Calculated properties

MgHgO2 (P3m1, no. 156) by r2SCAN meta-GGA → formation energy -1.49 eV/atom
TiAs (titanium arsenide) (Fm-3m, no. 225) by DFT (PBE) → formation energy -0.82 eV/atom [experiment: TiAs (P63/mmc): formation enthalpy = -149.7 kJ/mol]